TiN(111) + 1 ML O (next-layer N sites) + 1/3 ML H (on O), reaction O-H* + MoO2Cl2 → O-MoO2Cl* + HCl at a full inhibitor layer of trimethoxy(propyl)silane (bound by Si(nPr)(OMe)3 + H* → SiC5H13O2* + CH4O; 1.8 per nm²), in-plane cell area 1.62 nm², pressure of the gas 10 Pa | transition-state theory on r2SCAN+rVV10 (remark: not checked against measurements; from a constrained structure, not a true saddle; other bonds change too; the products lie above the transition state; with estimated vibrations) | log10 of the reaction probability per surface collision at 400 °C -0.7